Simulation summary

* titanium at the Σ9 (221)[1-10] symmetric tilt grain boundary in fcc copper, substitutional at a Cu site 2.2 Å from the GB plane, one solute per 0.77 nm²: r2SCAN (remark: this method missed its lab check) E_seg vs. substitutional solute in bulk Cu (E_seg < 0: segregation favored) -0.03 eV